Computed values

Er substituting for In in InN [F-43m] (1 in 16) was studied in r2SCAN, where its total spin magnetic moment of the cell equals 3.074 μ_B and its largest local magnetic moment (spin contribution) equals 2.969 μ_B.

the (100) YInV₂O₈ surface [I4̄m2] (thickness t = 10.5 Å) was studied in TM, where its electron affinity equals 4.50 eV.

Within HSE06, a neutral H interstitial in Zr₇Te [Fm3̄m] (32-atom host supercell, Zr-rich regime) (remark: doubtful: it includes the strain energy of another functional's geometry) is found to have a defect formation energy of -0.59 eV.

Within LDA, the (100) Zr₂Co₂Au surface [P4/mbm] (thickness t = 3.4 Å) is found to have an electron work function of 3.53 eV.

Within r2SCAN+D3(BJ), a nanosheet of ZrPtSe₂Te₂ [Cm] (1-layer slab) is found to have a mean NN distance of 2.617 Å, a z_max − z_min of the atomic positions of 3.436 Å, a unit-cell edge length a of 3.849 Å and a unit-cell edge length b of 6.424 Å.

Ge₆TeSe₂S₃ [P1] was studied in PBEsol (remark: doubtful: the gap is so narrow that the bands may be inverted), where its direction-averaged hole mass m_h (harmonic mean) equals 0.141 m0.

Zr₂Ni₂GaSb [I4̄2d] was studied in PBEsol, where its formation enthalpy equals -0.76 eV/atom.

Within PBEsol, Zn₂C₂P₃N [Cc] is found to have a direction-averaged hole mass m_h (harmonic mean) of 0.796 m0 and a mixing energy relative to ZnCN₂ and ZnCP₂ in the I4̄2d structure of 7.934 meV atom⁻¹.